Computed values

At the DD-PBE0 + transition-state theory with r²SCAN prefactors level, hydrogen interstitial in melt-quenched amorphous InGaZnO4 (270 K/ps) (simulation cell of 168 atoms, sample ID 1) (remark: a learned potential made the glass; the activation energy is too high, to judge by measurements) shows an activation energy of the defect's diffusivity (charge +1, 100 to 400 °C) of 1.37 eV and a log10 of the diffusivity's Arrhenius prefactor in cm²/s (charge +1, 100 to 400 °C) of -0.8.